Calculated properties

Formula, Space group, Case, Method, Result
VZr3N4, Pm-3m, +0.5% biaxial strain in the (001) plane, SevenNet-l3i5 (machine-learned potential), energy difference ΔE with respect to the unstrained lattice 0.994 meV per atom; average in-plane stress (tensile positive) 2.683 GPa
Ni5Al3, Cmmm, -3% biaxial strain in the (001) plane, LDA, energy difference ΔE with respect to the unstrained lattice 21.97 meV per atom; average in-plane stress (tensile positive) -11.33 GPa
ordered Ga0.5Al0.5P0.25As0.75, Cm, -1% uniaxial strain along [100], GFN1-xTB (tight binding), energy difference ΔE with respect to the unstrained lattice 0.690 meV per atom; σ_uniaxial (tensile > 0) -0.993 GPa
ordered Zr0.5Ti0.5O2, P21212, -1.5% biaxial strain in the (010) plane, GGA-PBE, energy difference ΔE with respect to the unstrained lattice 5.532 meV per atom; average in-plane stress (tensile positive) -4.916 GPa